[DFT-LDA] orthorhombic SO2 (space group #41): calculated bandgap = 2.5 eV